Computed values

wurtzite HgS in No. 186, [11-20] axis strained uniaxially by -2.4% | PET-MAD-S 1.6 (machine-learned potential) | lowest zone-centre optic mode frequency (negative when imaginary) 23.04 1/cm
InBN2 in No. 115, [110] axis strained uniaxially by +0.5% | PET-MAD-S 1.6 (machine-learned potential) | lowest zone-centre optic mode frequency (negative when imaginary) 243.0 1/cm
PbZnSc2 in No. 123, [100] axis strained uniaxially by +4.5% | PBEsol | lowest zone-centre optic mode frequency (negative when imaginary) 88.95 1/cm
CdSiN2 in No. 160, under an applied pressure of 4 GPa | MACE-MPA-0 (machine-learned potential) | lowest zone-centre optic mode frequency (negative when imaginary) 112.6 1/cm
Sn2CsAsBr2 in No. 187 | r2SCAN | lowest zone-centre optic mode frequency (negative when imaginary) 36.77 1/cm
Ga2AlAs2Sb in I-4m2, -0.5% biaxial strain in the (001) plane | PBE | lowest zone-centre optic mode frequency (negative when imaginary) 57.52 1/cm
CrHf3N4 in No. 12 | MACE-MPA-0 (machine-learned potential) | lowest zone-centre optic mode frequency (negative when imaginary) 94.95 1/cm
GeSe2, two-dimensional (2D) nanosheet, in-plane ε_xx = ε_yy = +0.8% | PET-MAD-S 1.6 (machine-learned potential) | lowest zone-centre optic mode frequency (negative when imaginary) 83.37 1/cm
Nb5HfN6 in No. 12 | MACE-MPA-0 (machine-learned potential) | lowest zone-centre optic mode frequency (negative when imaginary) 47.98 1/cm
ordered Al0.75In0.25 in No. 139, biaxial ε_∥ = +2%, (001) plane | r2SCAN (remark: doubtful: the k-mesh, or the interpolation on it, may be too coarse) | lowest zone-centre optic mode frequency (negative when imaginary) 137.1 1/cm
Zr2CN in No. 123, biaxial ε_∥ = +1.5%, (100) plane | PET-MAD-S 1.6 (machine-learned potential) | lowest zone-centre optic mode frequency (negative when imaginary) 183.3 1/cm
ordered MgSn0.5Ge0.5O3 in No. 146, under an applied pressure of 4 GPa | PBEsol | lowest zone-centre optic mode frequency (negative when imaginary) 173.0 1/cm
ordered Hf0.5Zr0.5NbO4 in No. 115 | SevenNet-0 (machine-learned potential) | lowest zone-centre optic mode frequency (negative when imaginary) 24.50 1/cm
HfNF in No. 216, [111] axis strained by -3.6%, remaining dimensions unchanged | PBEsol | lowest zone-centre optic mode frequency (negative when imaginary) 273.4 1/cm | mean high-frequency relative permittivity 6.117
cubic ZrBaO3 in No. 221, [111] axis strained uniaxially by -1.2% | PBEsol | lowest zone-centre optic mode frequency (negative when imaginary) 100.1 1/cm
cubic CsO4Cl in F-43m | PBE | lowest zone-centre optic mode frequency (negative when imaginary) 23.28 1/cm